According to HSE06, Ba$_2$Cu$_2$AsSbF$_2$ [P4mm, tetragonal] (under biaxial strain of +2.4% in the (001) plane) has a density of electronic states g(E) within roughly 0.2 eV on either side of the Fermi level of 0.259 states/eV per atom.
At the PBEsol level, LaFe2Ge [P63/mmc] shows an enthalpy of formation of -0.28 eV per atom.
At the LDA level, Mn$_2$GeSn [P4/mmm, tetragonal] (remark: not the ground state; doubtful: it relaxed to a cell whose proportions differ from the given one's by over 8%) shows a calculated electronic band gap of 0.00 eV.
At the PBEsol+DMFT level, Ta$_3$Ni [Pm$\bar{3}$n, cubic] shows a long-time d-shell moment in the paramagnet (maximum over sites) of 0.071 μ_B, a largest instantaneous d-shell moment m$_{inst}$ of 1.092 μ_B and a ratio of the quasiparticle effective mass to the band mass of 1.074.
At the LDA level, BaCuGa$_2$ [Cmcm, orthorhombic] shows a density of electronic states g(E) within roughly 0.2 eV on either side of the Fermi level of 0.462 states/eV per atom.
At the LDA level, Hf7Mo [P4/mmm] shows a density of electronic states g(E) within roughly 0.2 eV on either side of the Fermi level of 1.437 states/eV per atom.
According to vdW-DF-cx, Sn2GeSe3 [C2/m] (C2/m order) (remark: doubtful: it includes the strain energy of another functional's geometry) has an energy relative to the Immm ordering of -1.326 meV/atom.
At the PBEsol level, Ta4V6PbSi [P-3m1] shows an enthalpy of formation of -0.10 eV per atom.